## triclinic CsSe4S5 in P-1
DFT (PBEsol) results
bulk modulus: 11 GPa